Simulation summary

Compound & Functional & Remark & Defect segregation energy, E$_{seg}$, from the CoSi$_2$ bulk to the boundary (negative for attraction) [eV] \\
\hline
diffusion of the pair of substitutional P and a vacancy on Si sites along the Σ11 (113)[1-10] symmetric tilt grain boundary in fluorite CoSi2 & PBEsol & not checked against measurements & -1.60 \\